DFT results

[PBEsol+SOC] VPt3 (P63/mmc), non-spin-polarized: density of states within about 0.2 eV of the Fermi level = 1.123 states/eV per atom
[PBEsol] Na3TaSeTe3 (R3m): energy of formation = -0.65 eV/atom
[GLLB-SC] BeP2 (P21/c), (010)-plane biaxial strain: +1%: hole mass (harmonic mean over directions) = 0.455 m_e
[MS-PBEl] WMn2B4 (Immm), (010) biaxial strain, ε∥ = +4.5%, ε⊥ = 0: theoretical band gap = 0.00 eV